Simulation summary

At the MACE-MPA-0 (machine-learned potential) level, chalcopyrite AgAlSe2 (I-42d, No. 122) shows an energy of formation of -0.63 eV per atom.
According to HSE06, tetragonal LaAuGa2Al4 (P4/mmm, No. 123) (remark: doubtful: it includes the strain energy of another functional's geometry) has an energy of formation of -0.54 eV per atom.